Calculations on a PdSeS(001) slab (P2_1/c) (8.5 Å thick) with GGA-PBEsol yield an average nearest-neighbor distance ⟨d_NN⟩ of 2.274 Å, a z_max − z_min of the slab's atomic positions of 6.317 Å and a minimum nearest-neighbour distance of 2.046 Å. Calculations on an ordered In0.8Al0.2P(100) slab (Imm2) (6.2 Å thick) with GGA-PBE yield an average nearest-neighbor distance ⟨d_NN⟩ of 2.483 Å, a z_max − z_min of the slab's atomic positions of 4.692 Å and a minimum nearest-neighbour distance of 2.337 Å.